First-principles data

Calculations on the ligand transfer F* + Htfac → tfac* + HF (tfac = trifluoroacetylacetonate), which hands tfac to a top Hf atom (originally bonded to 5 F and 3 O) on fluorinated ($\bar{1}$11) facet of m-HfO$_2$ carrying 18.3 F per square nanometre (1.31 nm^2 surface supercell) with r2SCAN+rVV10 (remark: not checked against measurements; includes a rearrangement after desorption; the starting site has a lower form; the surface is metastable, as it has a lower form) yield a desorption energy (E$_{des}$) of the gas-phase product of -0.74 eV.
Calculations on the etch step (*N)2(*NH)SiF + HF(g) + H2O(g) → (*N)(*NH)SiF2 + *NH + H2O(g) (HF breaking the Si-N back bond (to *N), with H2O as the proton's relay) on (0001) surface of β-Si$_3$N$_4$ with 6.0 NH$_2$ nm⁻² and 6.0 NH nm⁻² (1.50 nm^2 surface supercell) with rev-vdW-DF2//r2SCAN+rVV10 (remark: not checked against measurements; a better way to the gas may need less) yield a desorption energy (E$_{des}$) of the gas-phase product of 0.44 eV.